First-principles data

1. a parallel bilayer of WSi2N4 in AbBcBbA BcCaCcB stacking, sites lettered from the bottom, anions in capitals, doped by two symmetric gates, carriers at 300 K, atoms held fixed, steps are vacuum above minus below, each extrapolated to the plane midway between the outermost atoms: rev-vdW-DF2 (remark: the same calculation in r2SCAN+rVV10 missed its lab check) electrostatic potential step with 3×10¹³ electrons per cm² 15.2 mV
2. CBrI + H⁺ + 2e⁻ channel in the electron ionization of gas-phase CHBrI: r2SCAN-D4//ωB97X-D3(BJ) (remark: not checked against measurements) thermochemical threshold energy at 0 K 17.45 eV
3. Ga single atom + V_S(top) + V_S(bottom), nearest pair, in free-standing 1T-PtS2 monolayer: HSE06+rVV10 on r2SCAN+rVV10 geometries (remark: not checked against measurements; the empty opening is metastable; a trap on the path costs more to leave; leaving the opening costs more) barrier to pass through the sheet from where it lands 0.73 eV
4. the aqueous equilibrium [Ir(OH)3(H2O)3]⁺ ⇌ [Ir(OH)4(H2O)2] + H⁺: PBE0-D3(BJ)/SMD//B3LYP-D4 with no outer waters and a literature proton hydration energy (remark: the same calculation in ωB97M-V/SMD missed its lab check; the method's mean absolute error on like measurements is 4.1 log units) pKa at 25 °C 1.6
5. 4H-SiC, Rh_{Si}, on the hexagonal site of Si, net spin 0 μB at charge +1 and 1 μB at charge 0: HSE (remark: from an extrapolated curve; such barriers missed their lab check, and real ones can be far lower) classical capture barrier from the configuration-coordinate curves (electron capture at charge +1) 1.17 eV
6. tetragonal (P42/nmc) HfO2 with Ti on 18.8% of the cation sites, stress-free, one quasi-random Hf26Ti6O64 cell: HSE (remark: not checked against measurements; the tetragonal cell is distorted, and is tetragonal only on average) calculated band gap (counting any defect levels) 4.89 eV
7. amorphous oxide of In and Zn in the atomic ratio 1:3, O atom (neighbours In at 2.08 Å (which has 5 O), Zn at 2.12 Å (5 O), Zn at 2.15 Å (4 O), In at 2.21 Å (5 O); 2.87 Å from the defect) at an O vacancy (charge +2; the missing O was bonded to 2 In and 2 Zn; nearest metals In at 1.6 Å, Zn at 2.8 Å, In at 2.8 Å, Zn at 3.2 Å and Zn at 3.2 Å): r2SCAN ΔSCF (remark: not checked against measurements; a learned potential made the glass; includes a lasting rearrangement of the glass; without the cell's charged background, about 0.2 eV higher per unit of positive charge) core-level O 1s binding-energy shift (relative to its element's mean in the defect-free film) 0.26 eV
8. gas-phase dissociative electron attachment e⁻ + SiCl2(OEt) → SiCl2⁻ + OEt: PBE0-D3(BJ)//ωB97X-D3(BJ) (remark: not checked against measurements; a structure keeps a stray imaginary mode) thermochemical threshold energy at 0 K 1.69 eV